Simulation summary

detailed balance with unit sticking on rev-vdW-DF2 gives adsorbed HI on Al-terminated Ni$_2$Al$_3$(10-11) (remark: this method missed its lab check on binding energies; some starts fell apart, so it may be short-lived) a lg(k$_{des}$/s⁻¹) at T = 200 °C of 10.2, a lg(k$_{des}$/s⁻¹) at T = 300 °C of 10.9 and a lg(k$_{des}$/s⁻¹) at T = 400 °C of 11.4.
detailed balance with unit sticking on rev-vdW-DF2 predicts that Al(CH$_3$)$_2$I adsorbed on Al/Cu-terminated η2-CuAl(001) (axes b < c < a) (remark: this method missed its lab check on binding energies) has a lg(k$_{des}$/s⁻¹) at T = 200 °C of 0.4, a lg(k$_{des}$/s⁻¹) at T = 300 °C of 3.5 and a lg(k$_{des}$/s⁻¹) at T = 400 °C of 5.6.